AlN, point defect Sb_Al, neutral by PBEsol -> distance from Sb to N (the 3 nearest N) 2.09 Å, stretching force constant between Sb and N (the 3 nearest N) 10.9 eV/Å², distance from Sb to N (the 4th nearest N) 2.62 Å, stretching force constant between Sb and N (the 4th nearest N) 0.6 eV/Å²